Computed values

At the r²SCAN+SOC level, Pt2Mo2Ti3Ta in I4mm (remark: doubtful: it includes the strain energy of another functional's geometry) shows an energy of mixing from Ti2MoPt and Ta2MoPt in the P4/mmm structure of -17.71 meV/atom.